rubidium iron bromide (RbFeBr4) (P4/mmm, tetragonal) by SevenNet-l3i5 (machine-learned potential) → formation energy from the elements -0.8 eV/atom
intermetallic Mg3Mn (Pm-3m, cubic) by PET-OMat-S (machine-learned potential) → frequency of the lowest Γ-point optical mode (negative values denote imaginary frequencies) 157.2 1/cm
magnesium cadmium chloride (MgCdCl4), ultrathin sheet, under an in-plane biaxial strain of +1.5% by HSE06@PBE → computed lowest direct band-gap energy E_dir 5.705 eV
lanthanum yttrium aluminum oxide (La2YAl3O9) (P-3m1, trigonal) by revPBE → computed lowest direct band-gap energy E_dir 3.566 eV